Simulation summary

At the r²SCAN level, a Ga atom (bonded to 4 O; 3.65 Å from the defect) at interstitial H (charge -1; as H on metal; nearest metals Zn at 1.6 Å, Ga at 1.7 Å, Ga at 3.2 Å, Ga at 3.5 Å and Zn at 3.6 Å) in amorphous In-Ga-Zn oxide (In:Ga:Zn = 2:3:1) (remark: such values missed their lab check; a learned potential made the glass; usually not the lowest form at this charge) shows a quadrupole coupling C_Q of ⁷¹Ga of 23.3 MHz and a field-gradient asymmetry η of 0.78.
According to r²SCAN, a Ga atom (bonded to 5 O; to 6 O without the defect; 3.78 Å from the defect) at an O vacancy (charge 0; the missing O was bonded to 4 Ga; nearest metals Ga at 2.0 Å, Ga at 2.1 Å, Ga at 2.3 Å, Ga at 2.3 Å and Ga at 3.1 Å) in amorphous form of Ga2O3 (remark: such values missed their lab check; a learned potential made the glass) has a quadrupole coupling C_Q of ⁷¹Ga of -8.6 MHz and a field-gradient asymmetry η of 0.89.
According to HSE06 on r2SCAN geometries, a Ga atom (bonded to 4 O at 1.80 to 1.87 Å) in amorphous GaZnO_x (Ga/Zn = 5/1) (defect-free quenched configuration #6) (remark: such values missed their lab check; a learned potential made the glass) has a quadrupole coupling C_Q of ⁷¹Ga of -16.3 MHz.
At the r²SCAN level, a Ga atom (bonded to 4 O at 1.81 to 1.87 Å) (the lower in coupling of 2 such) in amorphous GaZnO_x (Ga/Zn = 2/1) (defect-free quenched configuration #7) (remark: such values missed their lab check; a learned potential made the glass; the sign means little, as η is near 1) shows a quadrupole coupling C_Q of ⁷¹Ga of 8.4 MHz and a field-gradient asymmetry η of 0.95.
According to HSE06 on r2SCAN geometries, a Ga atom (bonded to 5 O; to 4 O without the defect; 3.16 Å from the defect) at an O vacancy with two H 4.0 and 5.8 Å away (charge +2; as one H on metal and a hydroxyl; the missing O was bonded to 3 Ga; the metals nearest to the vacant site are Ga at 2.1 Å, Ga at 2.2 Å, Ga at 2.6 Å, Ga at 2.8 Å and Ga at 3.0 Å) in amorphous InGaO_x (In/Ga = 1/5) (remark: such values missed their lab check; a learned potential made the glass; includes a lasting rearrangement of the glass) has a quadrupole coupling C_Q of ⁷¹Ga of -22.3 MHz.
At the HSE06 on r2SCAN geometries level, a Ga atom (neighbours O at 1.79, 1.86, 1.87 and 1.91 Å; nearest metal Ga at 3.20 Å; 2.1 Å from the defect) at an O vacancy (charge +2; the missing O was bonded to 3 Ga; nearest metals Ga at 1.9 Å, Ga at 2.1 Å, Ga at 2.4 Å, Ga at 3.1 Å and In at 3.3 Å) in amorphous In-Ga oxide (In:Ga = 1:2) (remark: such values missed their lab check; a learned potential made the glass) shows a quadrupole coupling C_Q of ⁷¹Ga of -16.0 MHz and a field-gradient asymmetry η of 0.32.
According to r²SCAN, a Ga atom (bonded to 4 O at 1.83 to 1.91 Å) in amorphous GaZnO_x (Ga/Zn = 1/1) (defect-free quenched configuration #5) (remark: such values missed their lab check; a learned potential made the glass) has a quadrupole coupling C_Q of ⁷¹Ga of 16.9 MHz and a field-gradient asymmetry η of 0.43.
At the HSE06 on r2SCAN geometries level, a Ga atom (bonded to 4 O; 3.97 Å from the defect) at an O vacancy (charge 0; the missing O was bonded to 4 Zn; nearest metals Zn at 1.5 Å, Zn at 1.8 Å, Zn at 1.9 Å, Zn at 2.5 Å and Zn at 3.3 Å) in amorphous GaZnO_x (Ga/Zn = 1/5) (remark: such values missed their lab check; a learned potential made the glass) shows a quadrupole coupling C_Q of ⁷¹Ga of -10.1 MHz.
At the HSE06 on r2SCAN geometries level, a Ga atom (bonded to 4 O; 2.53 Å from the defect) at an O vacancy with one H 2.1 Å away (charge -1; as H on metal; the missing O was bonded to 1 In and 2 Ga; the metals nearest to the vacant site are Ga at 1.4 Å, In at 1.7 Å, Ga at 2.5 Å, Ga at 3.4 Å and Ga at 3.4 Å) in amorphous InGaO_x (In/Ga = 1/1) (remark: such values missed their lab check; a learned potential made the glass; the structure isn't a minimum in HSE06; metals trap two of the electrons, and in HSE06 such forms are almost never as stable as charge +1) shows a quadrupole coupling C_Q of ⁷¹Ga of -17.7 MHz.
According to HSE06 on r2SCAN geometries, a Ga atom (bonded to 4 O; 3.90 Å from the defect) at interstitial H (charge +1; as a hydroxyl; nearest metals In at 2.6 Å, Zn at 2.7 Å, In at 2.7 Å, Ga at 2.7 Å and In at 3.0 Å) in a-In–Ga–Zn–O with cation ratio In:Ga:Zn = 2:1:2 (remark: such values missed their lab check; a learned potential made the glass) has a quadrupole coupling C_Q of ⁷¹Ga of 15.0 MHz.
According to HSE06 on r2SCAN geometries, a Ga atom (bonded to 4 O; 2.49 Å from the defect) at interstitial H (charge -1; as a hydroxyl; nearest metals Zn at 2.5 Å, Ga at 2.5 Å, Zn at 2.6 Å, Zn at 2.7 Å and Zn at 3.0 Å) in amorphous GaZnO_x (Ga/Zn = 1/2) (remark: such values missed their lab check; a learned potential made the glass; metals trap two of the electrons, and in HSE06 such forms are almost never as stable as charge +1; includes a lasting rearrangement of the glass) has a quadrupole coupling C_Q of ⁷¹Ga of 22.6 MHz.
According to r²SCAN, a Ga atom (bonded to 4 O; 3.74 Å from the defect) at an O vacancy with one H 2.7 Å away (charge -1; as H on metal; the missing O was bonded to 1 In and 3 Zn; the metals nearest to the vacant site are In at 1.4 Å, Zn at 2.2 Å, Zn at 2.4 Å, Zn at 3.0 Å and In at 3.2 Å) in amorphous form of InGaZnO4 (remark: such values missed their lab check; a learned potential made the glass; metals trap two of the electrons, and in HSE06 such forms are almost never as stable as charge +1; includes a lasting rearrangement of the glass) has a quadrupole coupling C_Q of ⁷¹Ga of -21.5 MHz and a field-gradient asymmetry η of 0.59.
According to HSE06 on r2SCAN geometries, a Ga atom (bonded to 4 O; 3.97 Å from the defect) at an O vacancy with one H 3.1 Å away (charge -1; as H on metal; the missing O was bonded to 3 Ga; the metals nearest to the vacant site are Ga at 1.6 Å, Ga at 2.3 Å, Ga at 2.6 Å, Ga at 3.0 Å and Zn at 3.2 Å) in amorphous In-Ga-Zn oxide (In:Ga:Zn = 1:4:1) (remark: such values missed their lab check; a learned potential made the glass; it may ionize in a larger cell; metals trap two of the electrons, and in HSE06 such forms are almost never as stable as charge +1; includes a lasting rearrangement of the glass) has a quadrupole coupling C_Q of ⁷¹Ga of -15.1 MHz.
According to HSE06 on r2SCAN geometries, a Ga atom (with a share of the trapped electrons; neighbours O at 1.93, 1.93, 2.00 and 2.27 Å; nearest metal Ga at 2.56 Å; 1.59 Å from the defect) at an O vacancy (charge 0; the missing O was bonded to 1 In, 2 Ga and 1 Zn; nearest metals Ga at 1.6 Å, Ga at 1.6 Å, In at 2.2 Å, Zn at 2.4 Å and In at 3.7 Å) in amorphous In-Ga-Zn oxide (In:Ga:Zn = 2:1:1) (remark: such values missed their lab check; a learned potential made the glass) has a quadrupole coupling C_Q of ⁷¹Ga of 19.1 MHz and a field-gradient asymmetry η of 0.61.
According to HSE06 on r2SCAN geometries, a Ga atom (neighbours O at 1.88, 1.90, 1.98, 1.99 and 2.08 Å; nearest metal Ga at 2.95 Å; 2.54 Å from the defect) at interstitial H (charge +1; as a hydroxyl; nearest metals Ga at 2.5 Å, Ga at 2.5 Å, Ga at 3.3 Å, Zn at 3.4 Å and Ga at 3.5 Å) in amorphous In-Ga-Zn oxide (In:Ga:Zn = 1:3:2) (remark: such values missed their lab check; a learned potential made the glass) has a quadrupole coupling C_Q of ⁷¹Ga of -13.7 MHz and a field-gradient asymmetry η of 0.60.
At the r²SCAN level, a Ga atom (bonded to 5 O; 3.31 Å from the defect) at interstitial H (charge -1; as H on metal; nearest metals In at 1.8 Å, Ga at 2.4 Å, Ga at 2.9 Å, In at 2.9 Å and Zn at 3.0 Å) in a-In–Ga–Zn–O with cation ratio In:Ga:Zn = 3:2:1 (remark: such values missed their lab check; a learned potential made the glass; usually not the lowest form at this charge) shows a quadrupole coupling C_Q of ⁷¹Ga of -28.3 MHz and a field-gradient asymmetry η of 0.27.